r2SCAN gives NiPdSi<sub>2</sub>O<sub>8</sub> in Imm2, no. 44 (remark: doubtful: the average over energy may be far from the value at the Fermi level itself, and can even change the other way) a density of electronic states g(E) within roughly 0.4 eV on either side of the Fermi level of 0.188 states/eV per atom.
r2SCAN predicts that ScAuGa in P-6m2, no. 187 has a density of electronic states g(E) within roughly 0.4 eV on either side of the Fermi level of 0.412 states/eV per atom.
PBEsol predicts that V<sub>10</sub>Ru in C2/m, no. 12 has a density of electronic states g(E) within roughly 0.4 eV on either side of the Fermi level of 1.273 states/eV per atom, an isotropic shear modulus μ (Hill approximation) of 50.90 GPa, a polycrystalline Young's modulus (Hill) of 141.4 GPa, an isotropic Poisson ratio (VRH) of 0.390, a longitudinal sound velocity v<sub>l</sub> (polycrystalline) of 6.277 km s⁻¹ and a polycrystalline transverse sound velocity of 2.670 km s⁻¹.
PBEsol predicts that ZrTiFe<sub>2</sub>Ir<sub>2</sub>Ga<sub>2</sub> in I-4, no. 82 has a density of electronic states g(E) within roughly 0.4 eV on either side of the Fermi level of 0.509 states/eV per atom and a relative energy vs. the P-4m2 ordering with 100% heteroatomic pairs of 98.46 meV atom⁻¹.
MS-B86bl predicts that Pb<sub>2</sub>CdSnTe<sub>4</sub> in P4mm, no. 99 (P4mm order with 29% unlike pairs) (remark: doubtful) has a density of electronic states g(E) within roughly 0.4 eV on either side of the Fermi level of 0.190 states/eV per atom.
SCAN predicts that CaAs in P-62m, no. 189 (+1% uniaxial strain along [0001]) has a density of electronic states g(E) within roughly 0.4 eV on either side of the Fermi level of 0.084 states/eV per atom.
LDA predicts that CuAu-I-type NiMn (on the lattice of RuMn) has a density of electronic states g(E) within roughly 0.4 eV on either side of the Fermi level of 1.166 states/eV per atom and a highest spin moment of any atom of 2.761 μB.
optB88-vdW gives Ti<sub>3</sub>Re<sub>8</sub>Al in P3m1, no. 156 (+3% biaxial strain in the (0001) plane) (remark: doubtful: the average over energy may be far from the value at the Fermi level itself, and can even change the other way) a density of electronic states g(E) within roughly 0.4 eV on either side of the Fermi level of 0.869 states/eV per atom.
OFR2 predicts that Cd<sub>2</sub>Al in Immm, no. 71 (on the lattice of Ag2Al) (remark: doubtful: a control may not isolate what it is meant to, or may not be quite as described) has a density of electronic states g(E) within roughly 0.4 eV on either side of the Fermi level of 0.380 states/eV per atom.
PBEsol predicts that Hf<sub>4</sub>MoSi<sub>3</sub> in I4/mcm, no. 140 (+1.6% biaxial strain in the (110) plane, other dimensions held) has a density of electronic states g(E) within roughly 0.4 eV on either side of the Fermi level of 0.564 states/eV per atom, an E<sub>strained</sub> − E<sub>unstrained</sub> of 10.71 meV atom⁻¹ and a mean in-plane stress σ<sub>∥</sub> (positive = tensile) of 6.079 GPa.
r2SCAN gives Co3Pt4Cu5 in P3m1 (-0.75% uniaxial strain along [11-20]) a density of electronic states g(E) within roughly 0.4 eV on either side of the Fermi level of 0.644 states/eV per atom, a near-E<sub>F</sub> spin polarization of -30.17 %, a highest spin moment of any atom of 2.098 μB, an E<sub>strained</sub> − E<sub>unstrained</sub> of 0.645 meV atom⁻¹ and a uniaxial stress σ (positive in tension) of -2.238 GPa.
OFR2 gives Nb<sub>3</sub>TiSi<sub>2</sub>Sn<sub>2</sub> in P3m1, no. 156 a density of electronic states g(E) within roughly 0.4 eV on either side of the Fermi level of 0.524 states/eV per atom.
r2SCAN predicts that NbWC<sub>2</sub> in Pmm2, no. 25 (+3% uniaxial strain along [100], other dimensions held) has a density of electronic states g(E) within roughly 0.4 eV on either side of the Fermi level of 0.518 states/eV per atom, an E<sub>strained</sub> − E<sub>unstrained</sub> of 23.90 meV atom⁻¹ and a uniaxial stress σ (positive in tension) of 22.79 GPa.
PBEsol predicts that Ca<sub>2</sub>In in Pnma, no. 62 (+2% biaxial strain in the (001) plane) has a density of electronic states g(E) within roughly 0.4 eV on either side of the Fermi level of 0.810 states/eV per atom, an E<sub>strained</sub> − E<sub>unstrained</sub> of 3.882 meV atom⁻¹ and a mean in-plane stress σ<sub>∥</sub> (positive = tensile) of 1.158 GPa.
optB88-vdW predicts that W5MoN6 in P3m1 (+2% biaxial strain in the (0001) plane) has a density of electronic states g(E) within roughly 0.4 eV on either side of the Fermi level of 0.725 states/eV per atom, an E<sub>strained</sub> − E<sub>unstrained</sub> of 11.51 meV atom⁻¹ and a mean in-plane stress σ<sub>∥</sub> (positive = tensile) of 7.608 GPa.
optB88-vdW predicts that VW<sub>3</sub>Se<sub>5</sub>Te<sub>3</sub> in P3m1, no. 156 has a density of electronic states g(E) within roughly 0.4 eV on either side of the Fermi level of 0.545 states/eV per atom, a near-E<sub>F</sub> spin polarization of 7.65 % and a highest spin moment of any atom of 0.834 μB.
r2SCAN gives CrPt<sub>5</sub> in Pm, no. 6 (on the lattice of CrAu5) a density of electronic states g(E) within roughly 0.4 eV on either side of the Fermi level of 1.233 states/eV per atom and a highest spin moment of any atom of 3.358 μB.
PBEsol predicts that Pd<sub>2</sub>Au<sub>5</sub>AgHg in P-1, no. 2 (P-1 order with 0% unlike pairs) has a density of electronic states g(E) within roughly 0.4 eV on either side of the Fermi level of 0.338 states/eV per atom and an energy relative to the Cm ordering of 0.905 meV atom⁻¹.
rev-vdW-DF2 gives NbMoSe<sub>4</sub> in P-3m1, no. 164 a density of electronic states g(E) within roughly 0.4 eV on either side of the Fermi level of 0.413 states/eV per atom.
AM05 predicts that MoMnAs in P4<sub>2</sub>/mmc, no. 131 has a density of electronic states g(E) within roughly 0.4 eV on either side of the Fermi level of 0.531 states/eV per atom.
PBEsol gives V5Si3 in I4/mcm a density of electronic states g(E) within roughly 0.4 eV on either side of the Fermi level of 0.762 states/eV per atom, an isotropic shear modulus μ (Hill approximation) of 130.3 GPa, a polycrystalline Young's modulus (Hill) of 323.4 GPa, a c<sub>11</sub> of 428.9 GPa, a c<sub>12</sub> of 112.4 GPa and a c<sub>13</sub> of 105.1 GPa. Measurements on it find a shear modulus of 101 GPa and a Young's modulus of 257 GPa (D8m).
TM predicts that Cr<sub>4</sub>Al<sub>11</sub> in P-1, no. 2 (+3.6% uniaxial strain along [100], other dimensions held) has a density of electronic states g(E) within roughly 0.4 eV on either side of the Fermi level of 0.461 states/eV per atom, a near-E<sub>F</sub> spin polarization of -39.53 % and a highest spin moment of any atom of 1.818 μB.
PBEsol predicts that Cd<sub>5</sub>NiO<sub>6</sub> in P31m, no. 157 has a density of electronic states g(E) within roughly 0.4 eV on either side of the Fermi level of 0.255 states/eV per atom, a near-E<sub>F</sub> spin polarization of -83.44 % and a highest spin moment of any atom of 1.536 μB.
BEEF-vdW predicts that Ti<sub>3</sub>Co<sub>5</sub>Al<sub>4</sub> in Pmm2, no. 25 has a density of electronic states g(E) within roughly 0.4 eV on either side of the Fermi level of 0.720 states/eV per atom, a near-E<sub>F</sub> spin polarization of -8.39 % and a highest spin moment of any atom of 0.655 μB.